{"compound": "CsK2", "space_group": "P63/mmc", "system": "(10-13) slab", "method": "r2SCAN+rVV10", "surface energy per unit area [J/m^2]": 0.1}
{"compound": "Mg3HgS4", "space_group": "P-43m", "system": "(310) slab", "method": "r2SCAN+rVV10", "remark": "perhaps lowered by a distortion", "surface energy per unit area [J/m^2]": 0.8}
{"compound": "PbZn16Ti7O32", "space_group": "C2/m", "system": "(110) slab", "method": "r2SCAN", "remark": "may be polar", "surface energy per unit area [J/m^2]": 1.2}
{"compound": "MnFeAl4", "space_group": "Cmmm", "system": "(010) slab", "method": "r2SCAN", "surface energy per unit area [J/m^2]": 1.5}
{"compound": "SrLaNiRuO6", "space_group": "Cm", "system": "(20-1) slab", "method": "r2SCAN", "remark": "may be polar", "surface energy per unit area [J/m^2]": 1.4}
{"compound": "Mn5B3", "space_group": "I4/mcm", "system": "(001) slab", "method": "r2SCAN", "surface energy per unit area [J/m^2]": 2.4}
{"compound": "V5SiC2", "space_group": "I4/mcm", "system": "(110) slab", "method": "r2SCAN", "surface energy per unit area [J/m^2]": 3.1}
{"compound": "Ba2HfS4", "space_group": "I4/mmm", "system": "(100) slab", "method": "r2SCAN+rVV10", "surface energy per unit area [J/m^2]": 0.7}
{"compound": "Rh3Cu2Sb", "space_group": "P-3m1", "system": "(10-12) slab", "method": "r2SCAN+rVV10", "surface energy per unit area [J/m^2]": 2.0}
{"compound": "Ba3Si2As4", "space_group": "C2/c", "system": "(24-1) slab", "method": "r2SCAN+rVV10", "surface energy per unit area [J/m^2]": 0.6}
{"compound": "Pb4GeTeS4", "space_group": "R3m", "system": "(10-14) surface", "method": "r2SCAN+rVV10", "surface energy per unit area [J/m^2]": 0.4}
{"compound": "LiPd2Sn", "space_group": "Fm-3m", "system": "(221) slab", "method": "r2SCAN", "surface energy per unit area [J/m^2]": 1.0}
{"compound": "TiFe2Co5", "space_group": "Pbam", "system": "(001) slab", "method": "r2SCAN", "surface energy per unit area [J/m^2]": 2.5}
{"compound": "GdPtZn2", "space_group": "Cmcm", "system": "(112) slab", "method": "r2SCAN", "surface energy per unit area [J/m^2]": 1.2}
{"compound": "tugarinovite (molybdenum(IV) oxide)", "system": "(011) slab", "method": "r2SCAN", "surface energy per unit area [J/m^2]": 1.6}
{"compound": "ReGe2", "space_group": "C2/m", "system": "(20-1) slab", "method": "RPBE", "surface energy per unit area [J/m^2]": 1.0}
{"compound": "ThPdSi", "space_group": "I41md", "system": "(112) slab", "method": "r2SCAN", "surface energy per unit area [J/m^2]": 1.3}
{"compound": "Pd3S8", "space_group": "R-3", "system": "(10-11) slab", "method": "RPBE", "surface energy per unit area [J/m^2]": 0.1}
{"compound": "V20Si4C7As", "space_group": "Cmm2", "system": "(021) surface", "method": "r2SCAN", "surface energy per unit area [J/m^2]": 2.6}
{"compound": "Na4CuTeO6", "space_group": "C2/c", "system": "(021) slab", "method": "r2SCAN", "surface energy per unit area [J/m^2]": 0.8}
{"compound": "Ti3InC", "space_group": "Cmcm", "system": "(010) slab", "method": "r2SCAN", "surface energy per unit area [J/m^2]": 1.7}
{"compound": "Ag8Ga7SbO16", "space_group": "P1", "system": "(-111) surface", "method": "r2SCAN", "remark": "may be polar", "surface energy per unit area [J/m^2]": 0.8}
{"compound": "La2Pd5Cu5", "space_group": "Pmmm", "system": "(100) slab", "method": "r2SCAN", "surface energy per unit area [J/m^2]": 1.4}
{"compound": "SmSb3Se6", "space_group": "P21/m", "system": "(20-1) slab", "method": "r2SCAN+rVV10", "remark": "may be polar", "surface energy per unit area [J/m^2]": 0.4}